Simulation summary

Calculations on orthorhombic W$_{2}$CoB$_{2}$ [Immm] ((111) single crystal, transport along [1-10], fully diffuse surface scattering (p = 0)) with r2SCAN + a Boltzmann size-effect model (remark: not checked against measurements; its bulk resistivity comes from a calculation that missed its lab check) yield a film resistivity ρ at t = 5 nm, T = 295 K of 23.1 μΩ·cm, a film resistivity ρ at t = 10 nm, T = 295 K of 19.0 μΩ·cm and a film resistivity ρ at t = 20 nm, T = 295 K of 16.9 μΩ·cm. Calculations on epsilon-Cu3Sn [Pmmn] ((111) top surface, current along [10-1], single crystal with fully diffuse surfaces, with the a axis shorter than b) with r2SCAN + a Boltzmann size-effect model (remark: not checked against measurements; its bulk resistivity comes from a calculation that missed its lab check) yield a film resistivity ρ at t = 5 nm, T = 295 K of 15.8 μΩ·cm, a film resistivity ρ at t = 10 nm, T = 295 K of 11.3 μΩ·cm and a film resistivity ρ at t = 20 nm, T = 295 K of 8.75 μΩ·cm. With PBEsol + a Boltzmann size-effect model, we obtain for LiPd [P-6m2] (averaged over orientations, single crystal with fully diffuse surfaces) (remark: not checked against measurements; its bulk resistivity comes from a calculation that missed its lab check) a film resistivity ρ at t = 5 nm, T = 295 K of 19.5 μΩ·cm, a film resistivity ρ at t = 10 nm, T = 295 K of 12.7 μΩ·cm, a film resistivity ρ at t = 20 nm, T = 295 K of 8.97 μΩ·cm and a film resistivity ρ at t = 50 nm, T = 295 K of 6.47 μΩ·cm. Calculations on tetragonal YAu$_{2}$Si$_{2}$ [I4/mmm] ((110) single crystal, transport along [1-11], fully diffuse surface scattering (p = 0)) with r2SCAN + a Boltzmann size-effect model (remark: not checked against measurements; its bulk resistivity comes from a calculation that missed its lab check) yield a film resistivity ρ at t = 5 nm, T = 295 K of 32.1 μΩ·cm, a film resistivity ρ at t = 10 nm, T = 295 K of 25.1 μΩ·cm and a film resistivity ρ at t = 20 nm, T = 295 K of 21.4 μΩ·cm. Calculations on tetragonal Ti$_{2}$Rh [I4/mmm] (J ⟂ [010] within the (101) surface plane, single crystal, Fuchs-Sondheimer-type diffuse surfaces with p = 0) with r2SCAN + a Boltzmann size-effect model (remark: not checked against measurements; its bulk resistivity comes from a calculation that missed its lab check) yield a film resistivity ρ at t = 5 nm, T = 295 K of 41.1 μΩ·cm, a film resistivity ρ at t = 10 nm, T = 295 K of 28.1 μΩ·cm and a film resistivity ρ at t = 20 nm, T = 295 K of 21.1 μΩ·cm. With r2SCAN + a Boltzmann size-effect model, we obtain for HfMo2 [Fd-3m] ((001) top surface, current along [110], single crystal with fully diffuse surfaces) (remark: not checked against measurements; its bulk resistivity comes from a calculation that missed its lab check) a film resistivity ρ at t = 5 nm, T = 295 K of 22.9 μΩ·cm, a film resistivity ρ at t = 10 nm, T = 295 K of 17.9 μΩ·cm and a film resistivity ρ at t = 20 nm, T = 295 K of 14.9 μΩ·cm. With RPBE + a Boltzmann size-effect model, we obtain for Al6Re [Cmcm] (averaged over orientations, single crystal with fully diffuse surfaces) (remark: not checked against measurements; its bulk resistivity comes from a calculation that missed its lab check) a film resistivity ρ at t = 5 nm, T = 295 K of 99.7 μΩ·cm, a film resistivity ρ at t = 10 nm, T = 295 K of 80.8 μΩ·cm, a film resistivity ρ at t = 20 nm, T = 295 K of 71.0 μΩ·cm and a film resistivity ρ at t = 50 nm, T = 295 K of 65.5 μΩ·cm. With r2SCAN + a Boltzmann size-effect model, we obtain for Li2AgAl [F-43m] (averaged over orientations, single crystal with fully diffuse surfaces) (remark: not checked against measurements; its bulk resistivity comes from a calculation that missed its lab check) a film resistivity ρ at t = 5 nm, T = 295 K of 14.7 μΩ·cm, a film resistivity ρ at t = 10 nm, T = 295 K of 10.8 μΩ·cm, a film resistivity ρ at t = 20 nm, T = 295 K of 8.68 μΩ·cm and a film resistivity ρ at t = 50 nm, T = 295 K of 7.38 μΩ·cm.